## gas-phase dissociative electron attachment e⁻ + Ru(CO)4(NMe3) → Ru(CO)3(NMe3)⁻ + CO
B2GP-PLYP-D3(BJ)//ωB97X-D3(BJ) results
remark: not checked against measurements
thermochemical threshold energy at 0 K: 0.38 eV

## reaction chd* → cyclo[CH2CHCHCHCHCH]* + H* on Ru(0001) precovered with 9.8 O per nm², 1.02 nm² cell, chd: 1,3-cyclohexadiene
optB88-vdW//rev-vdW-DF2 results
remark: the same calculation in rev-vdW-DF2 missed its lab check on clean surfaces' barriers; an adsorbed state may be short-lived
reverse activation barrier from the separately adsorbed products: 0.61 eV

## cubic BAs (F-43m), interstitial F, charge -1, no free-carrier scattering, 1e20 defects/cm³
HSE06 (partly with r2SCAN force constants) + T-matrix and Boltzmann transport results
remark: the same calculation in r2SCAN missed its lab check on dopants that give free carriers
mean phonon-defect scattering rate (1.5 THz): 0.13 ns⁻¹
mean phonon-defect scattering rate (2 THz): 0.42 ns⁻¹
mean phonon-defect scattering rate (3 THz): 2.8 ns⁻¹
mean phonon-defect scattering rate (4 THz): 16 ns⁻¹
mean phonon-defect scattering rate (6 THz): 24 ns⁻¹
mean phonon-defect scattering rate (8 THz): 13 ns⁻¹

## (Gd, Ti)-codoped HfO₂ in the antipolar Pbca structure (12.5% and 6.25% cation substitution, respectively, with compensating vacancies at 3.12% of O sites), relaxed lattice parameters and positions (zero stress), one Hf₂₆Gd₄Ti₂O₆₂ SQS, no configurational averaging
r2SCAN+rVV10 results
remark: not checked against measurements
shortest edge of the pseudocubic cell: 5.032 Å
middle edge of the pseudocubic cell: 5.113 Å
longest edge of the pseudocubic cell: 5.228 Å

## methylated amorphous SiO₂ with 2.8 Si-CH₃/nm² and 1.4 OH/nm² (model of SiOCH), MoCl5 adsorbed on a full inhibitor layer of butylphosphonic acid (bound by BuPO3H2 + OH* → PC4H10O3* + H2O; 0.7 per nm²), 1.45 nm² of surface per supercell
transition-state theory on HSE06-D3(BJ)//r2SCAN+rVV10 results
remark: not checked against measurements; one patch of a glass that a learned potential made; the slab may have a lower form; with estimated vibrations
Arrhenius activation energy of molecular desorption (400 °C): 1.49 eV
log10 of the rate constant of molecular desorption in s⁻¹ (250 °C): 3.4
log10 of the rate constant of molecular desorption in s⁻¹ (400 °C): 6.6
log10 of the rate constant of molecular desorption in s⁻¹ (550 °C): 8.6

## amorphous indium gallium oxide (In:Ga = 1:2 in atomic ratio) with interstitial oxygen, Fermi energy at the conduction band edge, ½O₂ reference, site relaxing to an O–O peroxide dimer in the 0 charge state, with Ga at 1.95 Å and In at 2.20 Å on one end, Ga at 2.02 Å and In at 2.17 Å on the other
DD-PBE0 results
remark: a learned potential made the glass; not checked against measurements, and a related check on crystals missed; a single hole may be bound too weakly; one site in one model
formation energy (charge -1): -0.84 eV

## m-ZrO₂, substitutional Mg impurity at the Zr site, -2 charge state, 1 × 10²⁰ defects per cm³, excluding scattering by free carriers, isotropic average
HSE06 (partly with r2SCAN force constants) + T-matrix and Boltzmann transport results
remark: the same calculation in r2SCAN missed its lab check on dopants that give free carriers; the defect's scattering is probably a little low; the host's anharmonic force constants fit less well than usual
lattice thermal conductivity at 200 K: 14.2 W/(m K)
lattice thermal conductivity at 400 K: 7.38 W/(m K)
lattice thermal conductivity at 600 K: 5.26 W/(m K)

## Si(100)-(2×1) passivated with one H per dimer atom, in which 0.8 H/nm² have been swapped for Cl, reaction H(surface) + 1/2 Cl2(g) → Cl(surface) + 1/2 H2(g), periodic surface cell, 1.18 nm² in area
RPBE//r2SCAN+rVV10 results
remark: r2SCAN+rVV10 missed its lab check on metals
mean reaction energy (from zero up to this coverage): -1.55 eV

## NH₂/NH-terminated amorphous Si₃N₄ (4.3 NH₂/nm², 4.3 NH/nm²), MoCl5 adsorbed on a full inhibitor layer of hexafluoroacetylacetone (enol) (bound by Hhfac + NH2* → C5HO2F6* + NH3; 1.7 per nm²), supercell area 1.16 nm², p_gas = 10 Pa
transition-state theory on optB88-vdW//r2SCAN+rVV10 results
remark: not checked against measurements; one patch of a glass that a learned potential made; the slab has a lower form; with estimated vibrations
log10 of the equilibrium fractional coverage by the intact molecule, ignoring reactions (400 °C): -7.6

## amorphous GaZnO_x (Ga/Zn = 5/1), Ga atom (neighbours O at 1.87 and 1.87 Å; H at 1.68 Å; nearest metal Ga at 2.93 Å; 1.6 Å from the defect) with the most spin in its sphere at an O vacancy holding one H (charge 0; as H on metal; the missing O was bonded to 3 Ga; nearest metals Ga at 1.6 Å, Ga at 1.8 Å, Ga at 2.3 Å, Ga at 3.4 Å and Ga at 3.5 Å)
LAK on r2SCAN geometries results
remark: not checked against measurements; a learned potential made the glass; the isotropic part lacks core polarization; this form is never the stable one in HSE06
isotropic ⁶⁹Ga hyperfine coupling: 4171 MHz
principal ⁶⁹Ga hyperfine value (smallest in size): 4080 MHz
principal ⁶⁹Ga hyperfine value (middle in size): 4085 MHz
principal ⁶⁹Ga hyperfine value (largest in size): 4347 MHz

## Nb4B3C2 (Cmcm), r2SCAN structure, axes c < a < b
hybrid DFT (HSE06) results
ballistic conductance per area (across the (111) plane): 0.408 ×10¹⁵ S/m²

## B(OEt)3 adsorbed on bare Cu(111), coverage 0.67 per nm², intact
r2SCAN+rVV10 results
net Bader charge on the adsorbate: -0.10 e
work function change on adsorption: -0.71 eV

## chromium–tellurium neutral-atom pair in isolation, ΔE = E_pair − ΣE_atom, lowest electronic state identified
scalar-relativistic Hartree-Fock results
remark: not checked against measurements
interaction energy (0.3 Å apart): 7975.5 eV
interaction energy (0.35 Å apart): 5390.4 eV
interaction energy (0.4 Å apart): 3789.3 eV
interaction energy (0.45 Å apart): 2749.8 eV
interaction energy (0.5 Å apart): 2018.4 eV
interaction energy (0.6 Å apart): 1096.4 eV

## Rh (Fm-3m), free-standing 1.21 nm thick (110) film, 9 atomic layers, 300 K, current along [001]
DFT (r2SCAN) results
remark: not checked against measurements; magnetic here, unlike the bulk, perhaps spuriously; functionals differ widely on its moments
ballistic conductance per width (Fermi level shifted by -0.2 eV): 22.5 G₀/nm
ballistic conductance per width (Fermi level shifted by -0.1 eV): 22.5 G₀/nm
ballistic conductance per width (Fermi level shifted by +0.1 eV): 24.6 G₀/nm
ballistic conductance per width (Fermi level shifted by +0.2 eV): 26.3 G₀/nm

## amorphous HfO₂ with 6.7 OH per 100 Å² of surface, reaction O-[C3H9Si]* + HfCp(NMe2)3 → O-Hf(C5H5)(NMe2)2* + [C3H9Si]NMe2 (HfCp(NMe2)3 = (cyclopentadienyl)tris(dimethylamido)hafnium) at a full inhibitor layer of (dimethylamino)trimethylsilane (bound by SiMe3(NMe2) + H* → SiC3H9* + C2H7N; 2.5 per nm²), 1.19 nm² of surface per supercell
r2SCAN+rVV10 results
remark: not checked against measurements; one patch of a glass that a learned potential made; other bonds change too; the separated products may be too high
reaction energy (from the separated reactants to the separated products): -0.11 eV

## InGaZnO₄ (amorphous, quench rate = 3 K/ps), O atom (bonded to 3 In and 1 Ga; 3.59 Å from the defect) at interstitial H (charge +1; as a hydroxyl; nearest metals Zn at 2.4 Å, In at 2.7 Å, Zn at 2.9 Å, Ga at 3.0 Å and Zn at 3.0 Å)
DFT (r2SCAN) results
remark: not checked against measurements; a learned potential made the glass; includes a lasting rearrangement of the glass; without the cell's charged background, about 0.2 eV higher per unit of positive charge; with the core hole its sign may differ
initial-state O 1s binding-energy shift (relative to its element's mean in the defect-free film): 0.70 eV
initial-state O 1s binding-energy shift (relative to the same atom without the defect): 0.28 eV

## gas-phase dissociation In(OMe)2 → In(OMe) + OCH3
CCSD(T)//ωB97X-D3(BJ) results
remark: not checked against measurements
bond dissociation energy at 0 K: 1.12 eV

## C54 TiSi2(001) / 7.7 F atoms per nm² / bcc Mo(110) junction, stacking order from bottom to top, 4:11 coincidence of surface cells, maximum strain 2%, 13° twist between close-packed rows of successive crystals, axes chosen so that a < b < c
DFT (r2SCAN) results
remark: an idealized interface; a lower structure may exist
mean Bader charge of the interlayer's F atoms: -0.82 e
shortest F-Si distance: 1.63 Å
shortest F-Ti distance: 1.96 Å
shortest F-Mo distance: 2.17 Å

## w-Al₀.₈₃Sc₀.₁₇N:Lu with Lu at 16.7% of cation sites, stress-free, one Al₃₂Sc₈Lu₈N₄₈ SQS, most favourable unconstrained ferroelectric reversal path identified in a cell of 48 f.u.
DFT (PBEsol) results
remark: not checked against measurements
switching barrier: 57.5 meV per formula unit

## corundum (Al₂O₃), substitutional C impurity at the Al site adjacent to an Al vacancy defect, charge +2, spin 2, about C1 symmetry, nucleus: Al with 6 O at 1.89 to 1.94 Å, part of the defect, 3.69 Å from the atom with the most spin
DD-PBE0 on HSE06 geometries results
remark: the ground state is unsure; the isotropic part lacks core polarization
isotropic ²⁷Al hyperfine coupling a: -0.16 MHz
axial ²⁷Al hyperfine coupling b (A∥ = a + 2b): 0.20 MHz

## Mo (No. 229), Pb at a substitutional site
DFT (r2SCAN) results
relaxation volume (216-site supercell): 6.6 Å³
distance from the defect atom to the nearest Mo atom: 2.82 Å
Bader charge of the Pb defect atom: -0.39 e

## P42/nmc-phase HfO₂ with 12.5% Ce on the cation sublattice, dopants filling neighbouring cation planes one by one, the planes normal to the c axis of the polar phase, σ = 0, Hf₂₈Ce₄O₆₄ supercell
hybrid DFT (HSE06) results
remark: not checked against measurements; the tetragonal cell is distorted, and is tetragonal only on average
mean optical permittivity: 4.61

## P42/nmc-phase HfO₂ whose cation sites are 6.25% Mg and whose O sites are 3.12% vacant, the vacancies compensating the dopant, in-plane lattice fixed to the polar phase's (111) plane at 0% biaxial strain, most stable orientation of this phase, one Hf₃₀Mg₂O₆₂ special quasirandom structure
DFT (PBEsol) results
remark: not checked against measurements; the tetragonal cell is distorted, and is tetragonal only on average
shortest edge of the pseudocubic cell: 5.043 Å
middle edge of the pseudocubic cell: 5.070 Å
longest edge of the pseudocubic cell: 5.119 Å

## amorphous indium gallium zinc oxide with an atomic ratio of In:Ga:Zn = 5:1:3, mean spectrum of 32 random O atoms, defects: none, broadening: 1 eV, energy calibration: ZnO peak (expt.)
r2SCAN with a full core hole results
remark: such values missed their lab check; a learned potential made the glass
onset of the O K-edge absorption (where the cross-section reaches 0.25 Mb): 531.68 eV
centroid of the O K-edge absorption (over 528 to 548 eV): 538.39 eV
peak energy of the O K-edge absorption (1st of 2 peaks): 533.8 eV
peak energy of the O K-edge absorption (2nd of 2 peaks): 537.2 eV